Simulation summary

With r2SCAN+rVV10, we obtain for Ba$_2$NO$_6$H$_3$ (space group P-62m, no. 189) a ΔH$_f$ of -1.7 eV atom⁻¹.
Calculations on Pb$_2$BO$_3$F (space group P1, no. 1) with r²SCAN yield a ΔH$_f$ of -2.0 eV atom⁻¹.
With r²SCAN, we obtain for zirconium monohydride (space group P4/nmm, no. 129) a ΔH$_f$ of -0.4 eV atom⁻¹.
With r²SCAN, we obtain for BiHg$_2$Au$_3$ (space group R3m, no. 160) a ΔH$_f$ of 0.1 eV atom⁻¹.
Calculations on BeIrThSi$_2$ (space group I4mm, no. 107) with r2SCAN+rVV10 yield a ΔH$_f$ of -0.8 eV atom⁻¹.
With r²SCAN, we obtain for Co$_4$LuB$_4$ (space group P4$_2$/nmc, no. 137) a ΔH$_f$ of -0.4 eV atom⁻¹.
With r²SCAN, we obtain for LiAlO2 (space group I41/amd) a ΔH$_f$ of -2.9 eV atom⁻¹. In the lab, LiAlO2 (phase not stated) shows a formation enthalpy of -1189.6 kJ/mol, or -3.0823 eV/atom (298 K).
Calculations on Ti2TcAg (space group P4/mmm) with GGA-PBE yield a ΔH$_f$ of -0.3 eV atom⁻¹.